Computed values

At the r2SCAN+rVV10 level, the reaction Al* + NMe3(g) → Al(NMe3)* at a top Al atom (originally bonded to 5 F) on 5-fold site of α-AlF$_3$(01$\bar{1}$2) (A = 1.92 nm² per surface cell) (remark: not checked against measurements) shows a reaction energy of the ligand's uptake of -1.90 eV.

At the DFT-r2SCAN level, interstitial H near the interface of SiO2 on the polar faces of Al0.25Ga0.75N (3.6 Å into the amorphous SiO2 from interface 1, the metal face, (0001), of Al0.25Ga0.75N against SiO2, bonded to 1 O at charge +1, bonded to 1 Si at charge -1) (remark: one site in one model; a metastable level in HSE06; the defect moves or rebonds away from this site; not converged with the cell's size; the same calculation in HSE06 missed its lab check) shows a trap energy E$_T$ − E$_V$ for the 0/-1 transition, with respect to the Al$_{0.25}$Ga$_{0.75}$N valence band of 0.86 eV.

According to HSE06 ΔSCF on r2SCAN+rVV10 geometries, an N atom (in C8H24N4O3Ta; bonded to 2 C and Ta; accepting an H bond from O; N-C 1.46 Å, N-Ta 1.99 Å) of the adsorbed product of the step O-Ta(NMe2)4* + O3 → O-Ta(NMe2)3(NMeCH2-OOOH)* (earlier: Ta(NMe2)5 binds at O-H and loses NMe2 as HNMe2) on α-cristobalite SiO$_2$(101) surface with 4.9 single silanol groups per nm² (surface coverage 0.61 nm⁻²) (remark: not checked against measurements; the product may have lower forms) has a core-level N 1s binding-energy shift relative to N bonded to 2 C and Ta in gaseous Ta(NMe2)5, a mean over 5 such atoms of 1.23 eV.

At the DD-PBE0 on HSE06 geometries level, Al-site Mn in aluminum nitride (charge +1, spin 3/2, about Cs symmetry, nucleus: Al with 4 N at 1.87 to 1.94 Å, 3.05 Å from the atom with the most spin, mean of 2 alike) shows a ²⁷Al quadrupolar coupling constant of 5.89 MHz and a spin density integrated over the atom's Voronoi cell of 0.004 electrons.